Relaxed structures from a DFT study of these cases:
- an S vacancy with added Cl near the interface of amorphous Al2O3 on monolayer MoS2
- an S vacancy near the interface of amorphous Al2O3 on monolayer MoS2

They can include metastable forms and reference structures, such as a clean host or a free molecule. Learned potentials proposed many of the starting structures, and made any amorphous part.

A periodic cell (Al60ClH8Mo16O94S31, charge -4, net moment 1 μB), relaxed in r2SCAN+rVV10:
210
Lattice="12.6898 0 0 0 10.9897 0 0 0 19.6064" pbc="T T T"
S 3.674 7.224 1.327
S 3.66 1.726 1.445
S 6.841 1.743 1.448
S 2.054 4.485 1.411
S 5.259 4.469 1.388
S 0.424 7.278 1.373
S 6.896 7.259 1.384
S 2.075 9.982 1.44
S 5.271 9.985 1.398
S 10.012 1.767 1.492
S 8.432 4.501 1.46
S 11.597 4.507 1.468
S 10.001 7.272 1.463
S 8.435 10.015 1.456
S 11.54 10.019 1.495
S 0.463 1.747 1.571
Mo 2.031 6.41 2.848
Mo 5.291 6.359 2.849
Mo 3.689 8.994 2.914
Mo 2.097 0.811 3.024
Mo 5.247 0.813 2.989
Mo 8.414 0.843 3.027
Mo 0.496 3.615 3.036
Mo 3.673 3.585 2.967
Mo 6.826 3.583 2.99
Mo 10.012 3.607 3.033
Mo 8.42 6.346 3
Mo 11.598 6.361 3
Mo 0.452 9.059 2.991
Mo 6.854 9.061 2.977
Mo 9.99 9.097 3.043
Mo 11.571 0.835 3.072
S 3.681 1.752 4.539
S 2.136 4.634 4.491
S 5.216 4.592 4.488
S 6.757 7.244 4.534
S 0.575 7.255 4.546
S 2.125 9.878 4.519
S 5.216 9.908 4.526
S 0.52 1.754 4.605
S 6.802 1.753 4.569
S 9.988 1.778 4.599
S 8.396 4.514 4.564
S 11.61 4.553 4.563
S 10.001 7.255 4.584
S 8.386 9.994 4.58
S 11.601 9.977 4.6
Cl 3.829 7.218 6.294
H 2.04 10.656 6.591
H 8.328 6.976 6.771
H 8.874 1.543 6.918
H 3.135 2.313 7.265
O 11.378 3.483 7.336
O 2.193 2.643 7.391
O 2.215 10.905 7.521
O 8.53 6.87 7.717
O 9.331 1.523 7.766
O 4.726 2.044 7.826
O 11.654 6.522 7.785
O 10.518 9.117 7.763
O 12.277 0.628 7.855
O 0.719 8.873 7.94
Al 11.086 1.967 8.034
O 6.708 4.54 8.072
O 3.935 4.773 8.074
O 1.086 5.33 8.117
Al 12.024 4.819 8.173
Al 10.226 7.495 8.208
Al 1.265 1.33 8.263
Al 11.973 9.859 8.257
Al 5.296 3.607 8.405
Al 2.313 4.123 8.397
Al 3.992 6.519 8.435
Al 0.76 7.123 8.403
Al 2.456 9.383 8.545
O 4.525 9.913 8.492
Al 7.142 6.081 8.63
O 5.699 7.171 8.638
Al 5.172 0.614 8.708
O 2.606 7.598 8.785
O 6.844 1.068 9.173
O 0.444 2.713 9.294
Al 8.587 1.419 9.415
Al 5.509 8.735 9.401
O 2.323 1.155 9.7
O 10.641 1.924 9.793
O 11.568 4.71 9.912
O 10.07 7.144 9.921
O 2.675 3.841 10.104
O 0.137 7.297 10.079
O 11.993 9.931 10.069
O 5.297 3.409 10.223
O 9.297 10.974 10.199
O 6.861 9.346 10.305
O 2.071 9.757 10.319
O 7.598 6.166 10.355
O 4.85 0.589 10.524
O 3.889 6.148 10.454
Al 1.692 2.525 10.629
O 8.017 2.558 10.678
Al 11.801 3.046 10.671
Al 11.042 0.255 10.804
Al 11.489 6.29 10.752
Al 6.206 1.93 10.875
O 4.605 8.636 10.909
Al 0.544 8.834 10.942
Al 3.113 0.188 10.962
Al 4.05 4.494 11.075
Al 8.197 10.065 11.16
Al 8.924 7.103 11.341
O 12.443 1.184 11.423
Al 3.425 7.497 11.518
O 0.556 3.306 11.844
Al 6.813 5.596 11.816
Al 5.597 9.964 11.771
O 9.169 8.79 11.876
O 7.044 0.17 12.053
O 2.546 1.69 12.13
Al 8.841 3.118 12.094
O 10.579 3.442 12.068
O 10.215 6.161 12.129
O 1.77 7.869 12.093
O 12.549 5.701 12.302
O 5.307 4.95 12.376
O 12.087 8.472 12.413
O 3.908 10.415 12.437
O 10.535 10.809 12.544
O 2.894 4.372 12.62
O 5.847 2.28 12.656
O 7.708 4.309 12.7
O 7.727 6.784 12.773
Al 0.68 1.62 12.876
Al 1.029 4.459 13.117
Al 10.958 4.878 13.106
Al 10.545 9.105 13.08
O 8.789 1.811 13.246
O 4.022 7.138 13.235
Al 0.485 7.166 13.15
O 6.199 9.022 13.203
Al 3.19 2.72 13.642
O 1.346 0.05 13.694
Al 10.291 1.063 13.736
Al 7.056 1.246 13.65
Al 6.036 3.809 13.758
Al 3.09 10.813 13.866
Al 3.471 5.588 13.966
O 11.972 1.565 14.116
Al 8.12 5.689 14.109
O 1.46 2.866 14.158
O 1.603 5.876 14.153
Al 4.892 8.364 14.157
O 9.641 4.744 14.33
O 12.191 4.348 14.354
O 9.456 8.615 14.503
O 3.704 1.273 14.648
O 4.279 3.893 14.564
O 12.139 7.15 14.703
O 6.566 5.241 14.809
Al 7.46 9.143 14.776
O 6.933 10.902 14.838
O 6.847 2.604 14.856
O 3.643 9.482 14.906
O 11.664 9.768 14.935
Al 0.245 10.943 15.06
O 9.753 0.452 15.251
Al 12.586 2.823 15.422
O 6.005 8.261 15.514
Al 0.046 5.635 15.704
O 3.762 6.023 15.701
O 8.463 6.527 15.736
Al 10.097 7.138 15.803
Al 12.542 8.371 16.018
O 1.178 9.578 16.045
Al 9.879 4.344 16.073
Al 10.033 9.812 16.053
O 0.513 1.263 16.246
O 10.79 2.822 16.28
Al 4.074 1.409 16.397
O 10.99 5.675 16.414
O 8.247 9.613 16.44
O 0.66 4.111 16.542
Al 4.248 4.427 16.455
Al 2.88 9.525 16.497
Al 6.965 2.737 16.625
Al 7.043 5.475 16.589
Al 7.054 0.004 16.693
Al 9.832 1.398 16.735
O 0.984 6.966 16.675
O 3.292 2.919 16.805
O 8.296 4.109 16.799
O 10.898 8.348 16.791
O 5.72 1.296 16.889
O 5.839 4.08 17.034
Al 2.703 6.649 17.007
O 2.994 0.177 17.174
O 8.136 1.432 17.175
Al 5.566 8.079 17.214
O 3.643 8.161 17.314
O 10.566 10.978 17.499
Al 1.357 0.76 17.693
Al 1.962 3.741 17.656
O 6.289 6.627 17.652
O 5.958 9.769 17.733
O 2.966 5.148 17.861
H 11.333 10.802 18.083
O 0.352 10.616 18.489
O 1.472 2.312 18.571
H 5.669 10.074 18.613
H 0.581 10.231 19.344
H 1.034 2.279 19.469

A periodic cell (Al60ClH8Mo16O94S31, charge -2, net moment 1 μB), relaxed in r2SCAN+rVV10:
210
Lattice="12.6898 0 0 0 10.9897 0 0 0 19.6064" pbc="T T T"
S 1.825 4.672 1.435
S 5.039 4.68 1.424
S 3.445 7.426 1.422
S 0.239 7.463 1.42
S 6.63 7.456 1.44
S 3.455 1.941 1.478
S 6.609 1.929 1.469
S 9.78 1.94 1.496
S 8.198 4.691 1.464
S 11.365 4.694 1.467
S 9.771 7.463 1.466
S 8.181 10.189 1.489
S 11.346 10.194 1.508
S 0.236 1.941 1.55
S 1.962 10.132 1.597
S 4.955 10.128 1.559
Mo 1.838 6.543 2.918
Mo 5.036 6.535 2.929
Mo 8.185 1.028 3.043
Mo 5.024 1.056 3.044
Mo 0.255 3.797 3.045
Mo 3.443 3.797 3.003
Mo 6.61 3.776 3.015
Mo 9.782 3.79 3.032
Mo 8.196 6.527 3.012
Mo 11.363 6.537 3.004
Mo 0.25 9.257 3.04
Mo 11.356 1.022 3.071
Mo 1.869 1.073 3.054
Mo 6.614 9.258 3.052
Mo 9.771 9.278 3.054
Mo 3.464 9.054 3.18
S 5.003 4.754 4.547
S 0.269 1.967 4.619
S 3.457 1.982 4.578
S 6.605 1.964 4.602
S 9.766 1.963 4.597
S 8.185 4.701 4.577
S 11.364 4.732 4.575
S 1.884 4.77 4.55
S 0.297 7.424 4.559
S 6.576 7.419 4.579
S 9.78 7.434 4.584
S 1.844 10.191 4.568
S 5.039 10.202 4.618
S 8.184 10.188 4.613
S 11.368 10.174 4.615
Cl 3.428 7.785 5.449
H 2.083 10.613 6.569
H 8.396 6.923 6.766
H 9.056 1.702 6.976
H 3.217 2.265 7.287
O 11.43 3.443 7.328
O 2.26 2.577 7.38
O 2.324 10.848 7.489
O 11.698 6.512 7.722
O 8.566 6.831 7.718
O 10.589 9.085 7.701
O 12.381 0.577 7.842
O 9.471 1.521 7.827
O 4.76 1.979 7.804
O 0.799 8.824 7.887
O 6.706 4.486 8.04
Al 11.243 1.945 8.116
O 3.92 4.731 8.106
Al 12.051 4.816 8.122
O 1.118 5.275 8.084
Al 1.367 1.247 8.247
Al 10.276 7.481 8.196
Al 12.049 9.806 8.226
Al 0.821 7.073 8.319
Al 5.307 3.541 8.406
O 2.755 7.495 8.44
O 4.606 9.832 8.445
Al 2.273 4.014 8.458
Al 2.564 9.303 8.456
Al 7.179 6.012 8.61
O 5.677 7.074 8.593
Al 5.215 0.546 8.689
Al 4.025 6.353 8.771
O 6.887 1.002 9.137
O 0.528 2.69 9.257
Al 8.613 1.336 9.398
Al 5.587 8.669 9.367
O 2.39 1.052 9.689
O 10.85 1.865 9.883
O 11.62 4.741 9.866
O 10.146 7.14 9.908
O 0.273 7.24 10.027
O 12.068 9.844 10.024
O 2.697 3.716 10.148
O 5.325 3.337 10.215
O 2.205 9.6 10.244
O 9.403 10.947 10.183
O 7.641 6.12 10.327
O 6.949 9.273 10.258
O 4.909 0.493 10.508
O 3.805 6.085 10.54
O 8.075 2.496 10.648
Al 1.691 2.359 10.66
Al 11.854 3.152 10.651
Al 11.222 0.218 10.808
Al 11.576 6.311 10.753
Al 3.178 0.082 10.948
Al 6.257 1.856 10.871
O 4.708 8.513 10.886
Al 0.626 8.782 10.91
Al 4.063 4.378 11.123
Al 8.282 10.024 11.115
Al 8.984 7.066 11.327
O 0.101 0.923 11.404
Al 3.483 7.495 11.62
O 0.566 3.205 11.85
Al 6.883 5.529 11.802
Al 5.68 9.877 11.759
O 9.224 8.755 11.867
O 7.106 0.108 12.015
O 10.63 3.434 12.034
Al 8.902 3.054 12.07
O 10.289 6.139 12.111
O 1.824 7.863 12.132
O 2.646 1.606 12.15
O 5.363 4.894 12.343
O 12.625 5.643 12.275
O 12.121 8.37 12.351
O 3.961 10.283 12.418
O 10.663 10.764 12.518
O 5.914 2.216 12.645
O 2.942 4.297 12.639
O 7.766 4.242 12.685
O 7.793 6.723 12.75
Al 0.788 1.498 12.911
Al 10.611 9.051 13.05
Al 1.077 4.377 13.113
Al 11.013 4.85 13.095
Al 0.538 7.108 13.147
O 8.868 1.741 13.217
O 6.266 8.955 13.201
O 4.086 7.077 13.28
Al 7.131 1.184 13.637
Al 10.368 0.993 13.726
Al 3.262 2.646 13.653
Al 6.107 3.749 13.749
O 1.452 10.959 13.766
Al 3.192 10.743 13.868
Al 3.514 5.518 13.991
O 12.047 1.496 14.1
Al 8.178 5.645 14.103
O 1.528 2.791 14.159
O 1.655 5.807 14.15
Al 4.977 8.307 14.184
O 12.248 4.288 14.331
O 9.701 4.707 14.315
O 9.526 8.569 14.489
O 3.805 1.205 14.647
O 4.352 3.833 14.56
O 12.202 7.093 14.693
O 6.922 2.543 14.843
O 6.628 5.185 14.8
Al 7.551 9.08 14.775
O 7.013 10.838 14.823
O 3.727 9.422 14.93
O 11.749 9.697 14.935
Al 0.326 10.868 15.1
O 9.825 0.382 15.236
Al 12.642 2.758 15.405
O 6.097 8.194 15.523
Al 0.112 5.574 15.685
O 3.816 5.946 15.721
O 8.521 6.486 15.726
Al 10.162 7.077 15.797
Al 12.608 8.303 16.023
Al 10.107 9.749 16.047
Al 9.948 4.285 16.053
O 1.236 9.521 16.121
O 0.568 1.21 16.264
O 10.855 2.761 16.254
Al 4.151 1.344 16.397
O 11.057 5.615 16.401
O 8.32 9.555 16.444
O 0.717 4.049 16.52
Al 4.329 4.356 16.451
Al 2.951 9.465 16.515
Al 7.044 2.683 16.612
Al 7.115 5.425 16.585
Al 9.903 1.337 16.713
O 1.047 6.899 16.672
Al 7.134 10.939 16.677
O 3.362 2.856 16.799
O 8.369 4.059 16.788
O 10.961 8.284 16.791
O 5.796 1.234 16.893
O 5.915 4.021 17.038
Al 2.763 6.582 17.021
O 3.067 0.122 17.199
O 8.212 1.378 17.165
Al 5.645 8.018 17.219
O 3.716 8.095 17.332
O 10.637 10.924 17.491
Al 2.022 3.683 17.617
Al 1.425 0.712 17.704
O 6.368 6.568 17.672
O 6.029 9.716 17.733
O 3.012 5.085 17.893
H 11.401 10.761 18.082
H 5.599 10.106 18.506
O 1.546 2.278 18.585
O 0.399 10.634 18.566
H 0.986 2.294 19.402
H 0.651 10.191 19.382

A periodic cell (Al60ClH8Mo16O94S31, charge -2, net moment 1 μB), relaxed in r2SCAN+rVV10:
210
Lattice="12.6898 0 0 0 10.9897 0 0 0 19.6064" pbc="T T T"
S 5.186 4.503 1.449
S 3.605 7.262 1.442
S 5.196 10.029 1.444
S 3.595 1.792 1.488
S 6.776 1.774 1.475
S 9.945 1.776 1.508
S 8.362 4.527 1.488
S 11.535 4.533 1.509
S 6.789 7.27 1.454
S 9.951 7.285 1.498
S 2.008 10.027 1.49
S 8.362 10.016 1.493
S 11.508 10.009 1.533
S 0.394 1.802 1.583
S 2 4.612 1.583
S 0.506 7.238 1.574
Mo 5.185 0.861 3.026
Mo 8.346 0.857 3.046
Mo 6.769 3.602 3.031
Mo 5.177 6.34 2.95
Mo 8.353 6.361 3.037
Mo 3.608 9.083 2.951
Mo 6.764 9.095 3.028
Mo 11.515 0.85 3.087
Mo 2.021 0.873 3.053
Mo 0.394 3.627 3.106
Mo 3.61 3.616 3.052
Mo 9.94 3.62 3.058
Mo 11.51 6.352 3.064
Mo 0.422 9.105 3.07
Mo 9.932 9.105 3.075
Mo 2.167 6.447 3.184
S 0.43 1.767 4.643
S 3.617 1.773 4.591
S 6.755 1.774 4.601
S 9.922 1.785 4.609
S 2.028 4.523 4.64
S 8.337 4.53 4.599
S 5.18 4.555 4.583
S 11.504 4.557 4.622
S 0.413 7.278 4.635
S 6.708 7.263 4.58
S 9.919 7.273 4.623
S 2.051 9.983 4.563
S 5.155 9.976 4.57
S 8.326 10.016 4.609
S 11.526 10.01 4.639
Cl 3.332 7.14 5.407
H 2.033 10.677 6.573
H 8.348 6.984 6.763
H 8.887 1.571 6.922
H 3.182 2.29 7.295
O 11.396 3.47 7.311
O 2.227 2.619 7.378
O 2.239 10.908 7.5
O 11.664 6.51 7.741
O 8.531 6.882 7.712
O 10.547 9.106 7.723
O 12.297 0.622 7.833
O 9.353 1.525 7.762
O 4.728 2.045 7.805
O 0.739 8.867 7.9
Al 11.109 1.962 8.034
O 6.697 4.545 8.034
O 3.926 4.807 8.063
O 1.094 5.315 8.077
Al 12.032 4.806 8.163
Al 10.246 7.493 8.196
Al 11.993 9.854 8.241
Al 1.278 1.322 8.254
Al 0.764 7.108 8.309
Al 5.298 3.603 8.396
Al 2.297 4.094 8.391
O 2.719 7.574 8.436
O 4.562 9.907 8.425
Al 2.484 9.37 8.479
Al 7.145 6.076 8.606
O 5.646 7.146 8.571
Al 5.19 0.612 8.686
Al 3.996 6.427 8.741
O 6.855 1.076 9.148
O 0.478 2.727 9.264
Al 8.602 1.416 9.405
Al 5.53 8.737 9.35
O 2.307 1.113 9.698
O 10.679 1.919 9.787
O 11.59 4.712 9.896
O 10.113 7.146 9.905
O 0.218 7.273 10.023
O 12.028 9.921 10.046
O 2.705 3.81 10.089
O 5.306 3.411 10.208
O 9.323 10.972 10.178
O 7.593 6.181 10.326
O 6.882 9.336 10.254
O 2.133 9.669 10.256
O 4.855 0.563 10.496
O 3.787 6.153 10.515
Al 1.704 2.498 10.626
O 8.033 2.556 10.661
Al 11.822 3.053 10.665
Al 11.538 6.294 10.742
Al 11.076 0.25 10.791
Al 3.126 0.152 10.939
Al 6.226 1.918 10.865
O 4.637 8.589 10.863
Al 0.565 8.812 10.912
Al 4.05 4.456 11.108
Al 8.212 10.059 11.124
Al 8.953 7.096 11.32
O 12.496 1.169 11.398
Al 3.437 7.55 11.602
Al 5.617 9.943 11.744
O 0.579 3.3 11.83
Al 6.848 5.587 11.804
O 9.177 8.787 11.848
O 7.048 0.165 12.01
O 2.575 1.668 12.119
Al 8.862 3.106 12.081
O 10.601 3.431 12.055
O 10.241 6.149 12.101
O 1.776 7.905 12.118
O 5.326 4.962 12.345
O 12.581 5.699 12.28
O 12.077 8.431 12.361
O 3.905 10.354 12.406
O 10.573 10.798 12.523
O 5.857 2.275 12.639
O 2.916 4.356 12.617
O 7.723 4.295 12.687
O 7.761 6.773 12.754
Al 0.706 1.603 12.87
Al 10.553 9.091 13.046
Al 1.046 4.449 13.109
Al 10.975 4.871 13.09
Al 0.491 7.163 13.147
O 8.807 1.788 13.22
O 6.215 9.011 13.176
O 4.043 7.137 13.262
Al 7.075 1.236 13.631
Al 3.213 2.703 13.637
O 1.37 0.035 13.692
Al 10.314 1.049 13.718
Al 6.062 3.803 13.745
Al 3.114 10.796 13.847
Al 3.483 5.577 13.978
O 11.995 1.553 14.102
O 1.482 2.855 14.145
Al 8.142 5.688 14.102
O 1.624 5.867 14.142
Al 4.93 8.369 14.164
O 12.211 4.345 14.333
O 9.66 4.741 14.314
O 9.478 8.613 14.483
O 3.735 1.254 14.629
O 4.306 3.887 14.55
O 12.161 7.149 14.693
O 6.868 2.593 14.839
O 6.586 5.236 14.798
Al 7.509 9.13 14.765
O 6.964 10.886 14.813
O 3.674 9.479 14.906
O 11.698 9.759 14.933
Al 0.27 10.941 15.061
O 9.779 0.442 15.235
Al 12.598 2.817 15.402
O 6.051 8.247 15.503
Al 0.064 5.633 15.69
O 3.78 6.003 15.711
O 8.483 6.528 15.726
Al 10.119 7.133 15.798
Al 12.566 8.37 16.01
Al 10.065 9.809 16.043
Al 9.904 4.338 16.055
O 1.199 9.585 16.075
O 0.539 1.268 16.243
O 10.814 2.817 16.261
Al 4.105 1.394 16.377
Al 4.286 4.41 16.44
O 11.012 5.67 16.401
O 8.278 9.607 16.432
O 0.674 4.106 16.52
Al 2.907 9.519 16.495
Al 6.996 2.733 16.606
Al 7.072 5.473 16.582
Al 7.088 0 16.665
Al 9.857 1.394 16.713
O 1.006 6.961 16.667
O 3.32 2.909 16.781
O 8.323 4.106 16.786
O 10.921 8.343 16.786
O 5.748 1.285 16.878
O 5.869 4.072 17.034
Al 2.722 6.636 17.01
O 3.027 0.173 17.183
O 8.163 1.428 17.161
Al 5.599 8.07 17.198
O 3.671 8.152 17.318
O 10.586 10.98 17.493
Al 1.985 3.733 17.605
Al 1.389 0.768 17.683
O 6.32 6.623 17.659
O 5.986 9.765 17.711
O 2.97 5.137 17.88
H 11.366 10.82 18.065
H 5.595 10.135 18.516
O 0.356 10.684 18.527
O 1.523 2.327 18.578
H 0.595 10.235 19.343
H 1.017 2.317 19.429

A periodic cell (Al60ClH8Mo16O94S31, charge -1), relaxed in r2SCAN+rVV10:
210
Lattice="12.6898 0 0 0 10.9897 0 0 0 19.6064" pbc="T T T"
S 0.318 7.214 1.408
S 3.554 1.708 1.531
S 6.707 1.729 1.535
S 9.875 1.706 1.52
S 1.94 4.413 1.479
S 11.465 4.441 1.487
S 8.281 4.461 1.521
S 3.577 7.199 1.545
S 9.849 7.217 1.494
S 8.271 9.952 1.526
S 11.43 9.954 1.515
S 0.356 1.687 1.579
S 5.127 4.502 1.569
S 6.669 7.191 1.578
S 2.022 9.914 1.565
S 5.098 9.925 1.579
Mo 1.898 6.295 2.9
Mo 11.464 6.298 3.015
Mo 0.34 9.002 3.029
Mo 1.975 0.789 3.093
Mo 5.133 0.811 3.096
Mo 8.292 0.795 3.082
Mo 11.457 0.781 3.087
Mo 0.361 3.546 3.072
Mo 3.53 3.55 3.082
Mo 6.717 3.556 3.107
Mo 9.883 3.551 3.065
Mo 8.313 6.286 3.081
Mo 6.72 9.041 3.115
Mo 9.87 9.039 3.076
Mo 5.101 6.31 3.179
Mo 3.567 8.955 3.168
S 0.369 1.714 4.641
S 3.542 1.719 4.637
S 9.884 1.722 4.626
S 1.951 4.549 4.585
S 8.319 4.462 4.65
S 11.473 4.496 4.586
S 0.408 7.182 4.569
S 9.917 7.205 4.619
S 1.912 9.907 4.604
S 11.48 9.928 4.62
S 6.724 1.72 4.655
S 5.111 4.434 4.674
S 6.769 7.206 4.666
S 5.147 9.985 4.668
S 8.312 9.961 4.657
Cl 3.835 7.343 5.113
H 2.002 10.647 6.571
H 8.357 6.982 6.765
H 9.042 1.834 7.006
H 3.212 2.333 7.292
O 11.398 3.512 7.327
O 2.247 2.641 7.361
O 2.296 10.91 7.461
O 11.668 6.587 7.7
O 8.537 6.898 7.715
O 10.557 9.156 7.673
O 12.359 0.644 7.832
O 9.456 1.612 7.847
O 4.733 2.044 7.783
O 0.769 8.9 7.867
O 6.665 4.562 8.017
Al 11.237 2.02 8.138
O 3.877 4.797 8.103
Al 12.021 4.893 8.109
O 1.089 5.347 8.063
Al 1.348 1.316 8.227
Al 10.246 7.555 8.186
Al 12.014 9.876 8.216
Al 0.786 7.147 8.294
O 2.746 7.577 8.329
Al 5.269 3.611 8.396
O 4.568 9.896 8.44
Al 2.224 4.069 8.462
Al 2.535 9.381 8.465
Al 7.146 6.08 8.605
O 5.64 7.141 8.591
Al 5.178 0.614 8.687
Al 3.982 6.423 8.762
O 6.849 1.072 9.124
O 0.512 2.767 9.225
Al 8.569 1.401 9.394
Al 5.553 8.733 9.373
O 2.374 1.109 9.667
O 11.592 4.831 9.849
O 10.864 1.934 9.905
O 10.127 7.227 9.897
O 0.263 7.314 10.007
O 12.039 9.907 10.008
O 9.38 0.036 10.171
O 5.282 3.399 10.197
O 2.655 3.773 10.151
O 2.184 9.657 10.24
O 7.624 6.196 10.313
O 6.918 9.346 10.251
O 4.881 0.554 10.503
O 3.734 6.167 10.525
Al 1.647 2.401 10.648
O 8.043 2.572 10.635
Al 11.816 3.261 10.651
Al 11.554 6.401 10.745
Al 11.223 0.291 10.804
Al 3.151 0.15 10.949
Al 6.224 1.929 10.858
O 4.678 8.573 10.896
Al 0.599 8.854 10.905
Al 4.022 4.457 11.11
Al 8.259 10.099 11.101
Al 8.963 7.15 11.318
O 0.143 0.947 11.386
Al 3.449 7.561 11.637
O 0.524 3.258 11.836
Al 6.864 5.612 11.784
Al 5.656 9.951 11.755
O 9.201 8.836 11.858
O 7.082 0.178 12.005
O 10.592 3.524 12.021
O 2.633 1.678 12.137
Al 8.871 3.126 12.057
O 10.262 6.221 12.098
O 1.79 7.937 12.14
O 5.343 4.971 12.298
O 12.596 5.711 12.254
O 12.083 8.433 12.326
O 3.936 10.356 12.423
O 10.655 10.845 12.502
O 5.893 2.286 12.628
O 2.903 4.388 12.64
O 7.737 4.318 12.677
O 7.768 6.8 12.74
Al 0.769 1.556 12.906
Al 10.588 9.133 13.046
Al 1.032 4.442 13.097
Al 10.978 4.933 13.087
Al 0.489 7.178 13.138
O 8.845 1.813 13.204
O 6.238 9.024 13.193
O 4.042 7.138 13.316
Al 7.109 1.252 13.624
Al 3.234 2.712 13.621
Al 10.344 1.065 13.715
Al 6.109 3.822 13.699
O 1.436 0.043 13.771
Al 3.173 10.825 13.876
Al 3.423 5.6 14.015
O 12.026 1.563 14.085
O 1.505 2.863 14.14
Al 8.146 5.73 14.101
O 1.59 5.886 14.146
Al 4.947 8.395 14.177
O 12.213 4.352 14.312
O 9.671 4.794 14.309
O 4.359 3.892 14.498
O 9.486 8.657 14.474
O 3.77 1.296 14.659
O 12.122 7.154 14.673
O 6.904 2.621 14.826
O 6.592 5.258 14.801
Al 7.524 9.146 14.766
O 6.979 10.909 14.81
O 3.702 9.503 14.935
O 11.726 9.758 14.9
Al 0.294 10.94 15.092
O 9.801 0.444 15.222
Al 12.624 2.83 15.392
O 6.063 8.25 15.511
Al 0.087 5.643 15.673
O 8.502 6.571 15.715
O 3.688 5.896 15.8
Al 10.163 7.133 15.764
Al 9.941 4.348 16.039
Al 12.573 8.376 16.001
Al 10.064 9.807 16.031
O 1.195 9.608 16.132
O 10.836 2.821 16.237
O 0.536 1.283 16.256
Al 4.427 4.349 16.281
Al 4.114 1.436 16.412
O 11.04 5.674 16.403
O 8.28 9.628 16.439
O 0.708 4.115 16.49
Al 2.914 9.531 16.512
Al 7.051 2.756 16.594
Al 7.125 5.512 16.589
O 0.998 6.996 16.631
Al 7.1 0.023 16.659
Al 9.886 1.399 16.698
O 3.376 3.003 16.817
O 8.367 4.134 16.779
O 10.929 8.354 16.771
O 5.769 1.32 16.885
O 5.934 4.094 17.044
Al 2.68 6.628 17.107
O 3.037 0.202 17.199
O 8.193 1.444 17.152
Al 5.608 8.082 17.206
O 3.676 8.149 17.323
O 10.612 10.984 17.478
Al 2 3.815 17.635
Al 1.39 0.789 17.692
O 6.36 6.65 17.674
O 5.983 9.79 17.707
H 11.37 10.818 18.072
O 2.72 5.273 18.164
H 5.514 10.201 18.444
O 1.549 2.356 18.566
O 0.377 10.732 18.595
H 0.653 10.204 19.347
H 1.051 2.359 19.41
